At the r2SCAN+U level, NiMnPtO5 [Cc, #9] shows a theoretical density of 7.88 g cm⁻³.
At the r2SCAN+rVV10 level, Ir2VO7 [P2/c, #13] shows a theoretical density of 8.82 g cm⁻³, an energy relative to the most stable decomposition products of 32 meV per atom, an E_coh per atom of 5.45 eV per atom and a DOS at the Fermi level of 0.36 per eV per atom.
At the r2SCAN level, CoZnGa [Pmmm] shows a theoretical density of 7.31 g cm⁻³, an E_coh per atom of 3.16 eV per atom and a DOS at the Fermi level of 0.253 per eV per atom.
According to r2SCAN+U, ZnNi2ZrO5 [P21/c, #14] has a theoretical density of 6.11 g cm⁻³ and an energy relative to the most stable decomposition products of 66 meV per atom.
At the r2SCAN level, ScPtAs [F-43m] shows a theoretical density of 9.08 g cm⁻³, an energy relative to the most stable decomposition products of 16 meV per atom, an E_coh per atom of 5.45 eV per atom and a DOS at the Fermi level of 0.00 per eV per atom.
According to r2SCAN, LiIn2Si2N5 [Cmc21] has a theoretical density of 5.07 g cm⁻³ and an E_coh per atom of 4.74 eV per atom.
According to r2SCAN+rVV10, Y2GeTe4 [C2] has a theoretical density of 5.55 g cm⁻³, an energy relative to the most stable decomposition products of 43 meV per atom and an E_coh per atom of 4.43 eV per atom.
According to r2SCAN+U, Fe2GaCrO6 [R3, #146] has a theoretical density of 5.51 g cm⁻³ and an energy relative to the most stable decomposition products of 19 meV per atom.
At the r2SCAN+rVV10 level, Mn5PtAs2 [P21/m, #11] shows a theoretical density of 8.33 g cm⁻³, an energy relative to the most stable decomposition products of 125 meV per atom, an E_coh per atom of 4.04 eV per atom and a DOS at the Fermi level of 0.44 per eV per atom.
At the r2SCAN+rVV10 level, Sr2TiSiO6 [P21/c, #14] shows a theoretical density of 4.32 g cm⁻³, an energy relative to the most stable decomposition products of 80 meV per atom and an E_coh per atom of 6.41 eV per atom.
At the r2SCAN level, CoPaO4 [I41/amd, #141] shows a theoretical density of 7.37 g cm⁻³ and an E_coh per atom of 6.43 eV per atom.
At the r2SCAN+U level, SrMnSO6 [P312] shows a theoretical density of 4.26 g cm⁻³ and an energy relative to the most stable decomposition products of 354 meV per atom.
According to r2SCAN+rVV10, Fe2ScSbS5 [P1] has a theoretical density of 3.76 g cm⁻³, an energy relative to the most stable decomposition products of 123 meV per atom and an E_coh per atom of 4.42 eV per atom.
According to r2SCAN, Mg4VO5 [R-3m, #166] has a theoretical density of 4.01 g cm⁻³, an energy relative to the most stable decomposition products of 71 meV per atom and an E_coh per atom of 5.33 eV per atom.
At the r2SCAN level, Mo2N3 [P-62m, #189] shows a theoretical density of 7.04 g cm⁻³, an E_coh per atom of 5.59 eV per atom and a DOS at the Fermi level of 0.156 per eV per atom.
According to r2SCAN+rVV10, HgGeMoBr6 [P-1, #2] has a theoretical density of 5.26 g cm⁻³, an energy relative to the most stable decomposition products of 35 meV per atom and an E_coh per atom of 2.80 eV per atom.